{"formula": "La6Sn3O2", "sg": "I4/mmm", "xc": "MACE-MPA-0 (machine-learned potential)", "bulk modulus [GPa]": 51}
{"formula": "rock-salt InAs", "sg": "Fm-3m", "case": "at 1 GPa", "xc": "DFT-PBEsol", "bulk modulus [GPa]": 77, "measured": "InAs (6-coordinate, Fm-3m): bulk modulus 40.6 GPa (high-pressure phase)"}